monoclinic HfO2 (space group P2_1/c), C_i center, total magnetic moment 0 μB for q = +2 and 1 μB for q = +1 | r2SCAN + one-dimensional multiphonon theory with HSE06 coupling (remark: the host also self-traps holes; depends on where the coupling is taken; such values missed their lab check badly, and real capture can be far faster) | direct multiphonon hole capture cross-section at 300 K, charge state +1: 1.9e-19 cm²